Computed values

Crystal, Symmetry, System, Theory, Remark, Result
"WF₆ on amorphous Si₃N₄ bearing F and NH at 4.3 and 4.3 per nm², respectively", -, "coverage 0.86 per nm², reacted: split into WF5 (on N) and F (on Si), 1 W-F bond opened", rev-vdW-DF2//r2SCAN+rVV10, "not checked against measurements; one small patch, and a learned potential made the glass; the surface is metastable, as it has a lower form; other products may be lower", "energy of reactive adsorption from the gas phase, negative for exothermic adsorption -0.83 eV"
CdSe, F-43m, "(100) surface, 18.4 Å slab, relaxed in the 1×1 cell, cut between atomic planes 1.53 Å apart, with Se outermost on one side and Cd on the other, on the side cut with Cd outermost, for the Cd atom 2.09 Å below the outermost atom", r²SCAN, may depend on the slab's thickness, atomic displacement along the outward surface normal from the bulk-truncated position 0.05 Å; lateral displacement relative to the bulk-terminated position 0.06 Å; QTAIM atomic charge 0.72 e; shortest cadmium-selenium distance 2.65 Å; local magnetic moment 0.00 μ_B